reaction Rh(acac)(CO)2* → Rh(CH3C(O)CHC(CH2)O)(CO)2* + H* on Rh(111) precovered with 10.2 Si per nm², 1.57 nm² cell, acac: acetylacetonate
functional: RPBE//rev-vdW-DF2
remark: it binds differently on the clean surface
coverage-induced shift of the transition-state energy from its clean-surface value, both relative to the gas phase: -0.18 eV

wurtzite GaN (P63mc), Ge on N's site, charge +2, spin 3/2, about C3v symmetry, nucleus: N with 4 Ga at 1.90 to 1.97 Å, 3.2 Å from the atom with the most spin, mean of 3 alike
functional: HSE
¹⁴N principal hyperfine coupling constant (smallest in magnitude): 2.07 MHz
intermediate-magnitude principal value of the ¹⁴N hyperfine tensor: 2.07 MHz
A(¹⁴N) principal value (largest in magnitude): 6.88 MHz
core-polarization contribution to the ¹⁴N isotropic hyperfine coupling constant: -1.51 MHz